Simulation summary

We ran rVV10 on PtNiS4 in P2/m, no. 10 and found that its D(E) averaged from about 0.2 eV below to about 0.2 eV above EF is 0.350 states/eV per atom, its isotropic shear modulus μ (Hill approximation) is 32.00 GPa, its isotropic Young's modulus in the Voigt–Reuss–Hill (VRH) scheme is 80.61 GPa and its Poisson's ratio νH in the Hill approximation is 0.259. We ran optB88-vdW on LaRu2In2B in P4/mmm and found that its D(E) averaged from about 0.2 eV below to about 0.2 eV above EF is 0.375 states/eV per atom. We ran LDA on RhPtIrAl3 in P4mm, no. 99 and found that its D(E) averaged from about 0.2 eV below to about 0.2 eV above EF is 0.224 states/eV per atom. We ran vdW-DF-cx on BaRu2Sn2 in I4/mmm, no. 139 and found that its D(E) averaged from about 0.2 eV below to about 0.2 eV above EF is 0.420 states/eV per atom. When Ta3B4 in Immm, no. 71 is calculated with HSE03, the D(E) averaged from about 0.2 eV below to about 0.2 eV above EF is 0.240 states/eV per atom. We ran MS1 on LiNiH3 in Pm-3m and found that its D(E) averaged from about 0.2 eV below to about 0.2 eV above EF is 0.148 states/eV per atom. When LiAl3 in Cmmm is calculated with r2SCAN+SOC, the D(E) averaged from about 0.2 eV below to about 0.2 eV above EF is 0.364 states/eV per atom and the average band velocity magnitude at EF is 11.31 10⁵ m/s. When YIn2Ga2 in I4/mmm, no. 139 is calculated with N12, the D(E) averaged from about 0.2 eV below to about 0.2 eV above EF is 0.398 states/eV per atom. We ran PBEsol on NiTeSe in Pmn21, no. 31 (on the lattice of PdTeSe) and found that its D(E) averaged from about 0.2 eV below to about 0.2 eV above EF is 0.601 states/eV per atom, its direction-averaged Drude plasma frequency is 3.503 eV and its orientationally averaged ρλ figure of merit is 18.46 10⁻¹⁶ Ω m². When V5Zn in Cmmm, no. 65 is calculated with r2SCAN+SOC, the D(E) averaged from about 0.2 eV below to about 0.2 eV above EF is 1.011 states/eV per atom. We ran PBEsol on LaCu2Ga3 in P6/mmm, no. 191 (+1.6% biaxial strain in the (10-10) plane, other dimensions held) and found that its D(E) averaged from about 0.2 eV below to about 0.2 eV above EF is 0.313 states/eV per atom, its energy relative to the unstrained structure is 6.111 meV atom⁻¹ and its mean in-plane stress (negative in compression) is 3.451 GPa. We ran PBEsol on Ca3Ag in Pm-3m, no. 221 and found that its D(E) averaged from about 0.2 eV below to about 0.2 eV above EF is 0.965 states/eV per atom and its average band velocity magnitude at EF is 2.912 10⁵ m/s. We ran rVV10 on VPd7 in I4/mmm (+1% uniaxial strain along [110]) and found that its D(E) averaged from about 0.2 eV below to about 0.2 eV above EF is 1.038 states/eV per atom. When cubic perovskite BaNbO3 in Pm-3m, no. 221 (at 5 GPa) is calculated with SCAN, the D(E) averaged from about 0.2 eV below to about 0.2 eV above EF is 0.242 states/eV per atom. When CuNiGe4 in R-3m, no. 166 is calculated with PBEsol, the D(E) averaged from about 0.2 eV below to about 0.2 eV above EF is 0.359 states/eV per atom, the isotropic shear modulus μ (Hill approximation) is 21.89 GPa, the isotropic Young's modulus in the Voigt–Reuss–Hill (VRH) scheme is 61.59 GPa, the C11 is 142.7 GPa, the C12 is 87.42 GPa and the C13 is 100.3 GPa. We ran r2SCAN on Rh2Cu3 in I4/mmm, no. 139 and found that its D(E) averaged from about 0.2 eV below to about 0.2 eV above EF is 0.856 states/eV per atom, its degree of spin polarisation around EF is -45.98 % and its maximum atom-resolved spin moment is 0.768 μ_B. When L12 NbRu3 (-2.4% biaxial strain in the (111) plane) is calculated with LDA, the D(E) averaged from about 0.2 eV below to about 0.2 eV above EF is 1.005 states/eV per atom, the average band velocity magnitude at EF is 5.248 10⁵ m/s, the energy relative to the unstrained structure is 34.91 meV atom⁻¹ and the mean in-plane stress (negative in compression) is -17.74 GPa. When SrAgBi in I41md, no. 109 (at 2 GPa) is calculated with r2SCAN, the D(E) averaged from about 0.2 eV below to about 0.2 eV above EF is 0.213 states/eV per atom. When Sr2PtZn3 in R-3m, no. 166 is calculated with r2SCAN, the D(E) averaged from about 0.2 eV below to about 0.2 eV above EF is 0.547 states/eV per atom, the direction-averaged Drude plasma frequency is 5.308 eV, the Drude plasma frequency for light polarized in the basal plane is 5.452 eV, the intraband plasma energy for polarisation parallel to the c axis is 5.009 eV, the orientationally averaged ρλ figure of merit is 11.43 10⁻¹⁶ Ω m² and the basal-plane resistivity scaling figure of merit (ρ0λ) is 10.62 10⁻¹⁶ Ω m². When ZrVN2 in Pmma, no. 51 is calculated with HSE06, the D(E) averaged from about 0.2 eV below to about 0.2 eV above EF is 0.235 states/eV per atom, the degree of spin polarisation around EF is -7.28 % and the maximum atom-resolved spin moment is 1.361 μ_B. We ran HSE06 on IrPdCuAl in F-43m, no. 216 and found that its D(E) averaged from about 0.2 eV below to about 0.2 eV above EF is 0.271 states/eV per atom and its average band velocity magnitude at EF is 7.392 10⁵ m/s. We ran r2SCAN+rVV10 on TaMoIr2 in I-4m2, no. 119 (on the lattice of TaFeIr2) and found that its D(E) averaged from about 0.2 eV below to about 0.2 eV above EF is 0.763 states/eV per atom and its average band velocity magnitude at EF is 4.277 10⁵ m/s. We ran r2SCAN+D3(BJ)-ATM on C54 TiGe2 in Fddd, no. 70 and found that its D(E) averaged from about 0.2 eV below to about 0.2 eV above EF is 0.330 states/eV per atom. We ran PBEsol on RhTi3 in Pm-3m, no. 221 and found that its D(E) averaged from about 0.2 eV below to about 0.2 eV above EF is 1.799 states/eV per atom and its average band velocity magnitude at EF is 2.594 10⁵ m/s.